Calculated properties

Q: What does HSE06 hybrid DFT give for rhombohedral Na₂TlHoBr₆ [R3] (remark: 4f levels left out)?
A: The calculated band gap is 4.89 eV.

Q: What does HSE06 hybrid DFT give for triclinic C₁₅H₁₄N₂O₆ [P-1]?
A: The calculated band gap is 3.03 eV.

Q: What does r2SCAN meta-GGA give for tetragonal Zr₂VGa₂ [P4/mbm]?
A: The calculated band gap is 0.00 eV.

Task: estimate the r2SCAN meta-GGA result for orthorhombic Ni₃Au₂Ga₈ [Cmmm].
Answer: calculated band gap 0.00 eV

Task: estimate the HSE06 hybrid DFT result for orthorhombic Rh₈SnGe₂ [Immm].
Answer: calculated band gap 0.00 eV

Q: What does HSE06 hybrid DFT give for orthorhombic ordered Rb₀.₅K₂.₅OCl [Amm2]?
A: The calculated band gap is 2.32 eV.

Q: What does HSE06 hybrid DFT give for CsSrLaBr6 [P-31c]?
A: The calculated band gap is 5.89 eV.

Task: estimate the HSE06 hybrid DFT result for rhombohedral ordered K₀.₅Li₀.₅CaCl₃ [R3].
Answer: calculated band gap 7.02 eV